Benchmark for Ca2Pb (Pnma)

Formation energy: lab: -215.48 kJ/mol, or -0.74442 eV/atom (formation enthalpy, 298 K); -215.6 kJ/mol, or -0.7448 eV/atom (formation enthalpy); -51.5 kcal/mol, or -0.744 eV/atom (formation enthalpy, 298 K) | calculated: GGA-PBEsol -0.604 eV/atom; r2SCAN+rVV10 -0.714 eV/atom; PET-OMat-S (machine-learned potential) -0.556 eV/atom; GGA-PBE -0.561 eV/atom; rev-vdW-DF2 -0.607 eV/atom; PET-OMat-S+D3(BJ) (machine-learned potential) -0.6 eV/atom; HSE -0.646 eV/atom; r²SCAN -0.717 eV/atom
Band gap: lab: 0.46 eV (PbCl2 type); 0.45 eV (approximate) | calculated: HSE 0.37 eV; rev-vdW-DF2 0.00 eV; GGA-PBEsol 0.00 eV; r²SCAN 0.31 eV; r2SCAN+rVV10 0.22 eV; DFT-LDA 0.00 eV; vdW-DF2 0.00 eV; HSEsol 0.00 eV; GGA-PBE 0.00 eV; PBEsol+D3(BJ) 0.00 eV